DFT results

Ta (tantalum metal) (Im3̄m, no. 229)
functional: PBEsol + non-self-consistent spin-orbit coupling on rescaled r2SCAN geometries
remark: not checked against measurements
bulk ballistic G/A along [11̄1̄] (T = 300 K): 1.81 ×10¹⁵ S/m²

clean Mo(110), reaction Mo(NMe2)4 → C8H23MoN4* + H* (by C-H scission; Mo(NMe2)4 = tetrakis(dimethylamido)molybdenum) at a full inhibitor layer of butanethiol (bound by BuSH → C4H9S* + ½ H2; 5.9 per nm²), less one molecule per cell,, 1.54 nm² cell, gas at 10 Pa
functional: transition-state theory on r2SCAN+rVV10
remark: not checked against measurements; a higher saddle may lie on the way; a product has no bond to the surface, and might desorb; an unconfirmed saddle; with estimated vibrations
log10 of the back-reaction rate constant in s⁻¹ at 250 °C: -9.6

InGaZnO4 (P2/m), Os on Ga's site, with its cations ordered, net spin 1 μB at charge +2 and 0 μB at charge +1
functional: HSE06
remark: the spin is unsure; such energies were too low in their lab check
vertical luminescence energy for conduction-band electron capture, initial defect charge +2: 0.12 eV
vertical defect-to-conduction-band transition energy, initial charge +1: 1.96 eV
Eem^vert (h⁺ capture, initial q = +1): 1.06 eV
vertical photoionization energy for hole emission from charge state +2: 2.90 eV

free-standing Hf₀.₅Zr₀.₅O₂ slab (parent phase: monoclinic P21/c, orientation: (1̄11), cation layers: 5), Hf and Zr in alternate planes, with 1 HF taken up on each face per 44 Å² cell
functional: one-shot HSE06 on r2SCAN+rVV10 orbitals and geometries
remark: not checked against measurements; sensitive to the arrangement of H; the k-mesh can miss a band edge
bulk-based electron affinity of the surface with the higher vacuum level: 2.11 eV
electron affinity χ of the lower-E_vac face, referenced to the bulk conduction band minimum: 2.03 eV

atomic F adsorbed on diamond(111), with one H on each top C atom, coverage 1.14 per nm²
functional: RPBE-D3//r2SCAN+rVV10
remark: not checked against measurements; the gap nearly closes, so it's sensitive to the cell and method; at best metastable, as a reacted form is lower in r2SCAN+rVV10
adsorption energy E_ads (negative = exothermic): -1.82 eV
energy of adsorption from half an isolated F₂ molecule: -0.84 eV

the gas-phase dissociation Ru(CO)3(tBu-dad) → Ru(CO)2(tBu-dad) + CO, tBu-dad: 1,4-di-tert-butyl-1,4-diazabutadiene
functional: r2SCAN-D4//ωB97X-D3(BJ)
remark: not checked against measurements; a ground state's spin is unsure
bond dissociation energy at 0 K: 1.82 eV

gaseous InH2(OEt), name: ethoxodihydridoindium
functional: B2GP-PLYP-D3(BJ)//ωB97X-D3(BJ)
remark: not checked against measurements
ionisation energy (vertical): 9.54 eV
adiabatic ionization energy: 8.71 eV
VEA: 0.08 eV
AEA: 0.65 eV
vertical electron detachment energy of the anion: 1.50 eV

SiOCH, modeled as methylated amorphous SiO₂ with 2.8 Si-CH₃ and 1.4 OH per nm², RuO4 adsorbed on a full inhibitor layer of 1,3-dimethylimidazol-2-ylidene (bound by IMe + H* → C5H9N2*; 0.7 per nm²), 1.45 nm² cell, gas at 10 Pa
functional: transition-state theory on optB88-vdW//r2SCAN+rVV10
remark: not checked against measurements; one patch of a glass that a learned potential made; the slab may have a lower form; with estimated vibrations
log10 of the equilibrium site occupancy (fraction of sites) by the intact molecule at 250 °C, neglecting reactions: -7.2

near-interfacial V_O defect with one N atom added, a-Al₂O₃ on a-InGa₃Zn₂O₈, 4.9 Å into the amorphous InGa3Zn2O8 from interface 1
functional: HSE06
remark: one site in one model; not checked against measurements
energy gain on capture of a free N atom (positive if bound) without change of the charge state +1: 3.26 eV
energy gain on capture of a free N atom (positive if bound) without change of the charge state 0: 3.90 eV
binding energy with respect to atomic N (positive = exothermic binding) at EF = EC of amorphous InGa₃Zn₂O₈: 4.25 eV

reaction Ni(iPr-amd)2* + H* → Ni(iPr-amd)* + HiPr-amd* on Al/Ni-terminated NiAl(110), HiPr-amd: N,N'-diisopropylacetamidine, iPr-amd: N,N'-diisopropylacetamidinate
functional: optB88-vdW//rev-vdW-DF2
remark: this method puts whole depositions too far uphill
reaction energy with each species adsorbed separately: -1.18 eV

an isolated pair of neutral Se and Bi atoms, lowest electronic state found, relative to the separate atoms
functional: scalar-relativistic PBE0
remark: not checked against measurements; lacks spin-orbit coupling, which matters here
V(r = 1.8 Å): 5.588 eV
V(r = 2 Å): -0.098 eV
V(r = 2.2 Å): -2.345 eV

Si(100)-(2×1) surface with every surface dimer terminated by one H per atom, etch step (*Si)SiCl3 → *SiCl + SiCl2(g) (SiCl2 leaving; once the site has reacted with 2 HCl), 1.18 nm² cell
functional: ωB97M-V//r2SCAN+rVV10 with a CCSD(T) cluster correction
remark: r2SCAN+rVV10 missed its lab check on barriers
activation barrier: 1.80 eV
backward barrier from the adsorbed product state: 0.28 eV
maximum energy climb along the path through desorption, from any state to a later one: 1.89 eV